Simulation summary

Formula & Symmetry & Theory & Width of hyperbolic range [eV] & Mean interband ε2 from 800 to 2500 nm \\
\hline
Ni6B2P & Immm & DFT-r2SCAN & 0.00 & 48 \\
GaLa$_2$Pt$_3$Sn$_4$ & P$\bar{4}$m2 & DFT-r2SCAN & 0.00 & 27 \\
AuMg$_3$Pd$_2$Y$_3$ & P$\bar{6}$2m & DFT-r2SCAN & 0.00 & 40 \\
Ir$_2$Ni$_5$V$_2$ & P$\bar{1}$ & DFT-r2SCAN & 0.00 & 70 \\
Sc2TaRh3 & Cmmm & DFT-r2SCAN & 0.00 & 30 \\
Al$_8$Cu$_4$Lu & I4/mmm & DFT-r2SCAN & 0.00 & 62 \\
Ge$_3$LaY & Cmcm & DFT-r2SCAN & 0.00 & 37 \\
Au$_4$CaY$_2$Zn & R$\bar{3}$m & DFT-r2SCAN & 0.00 & 39 \\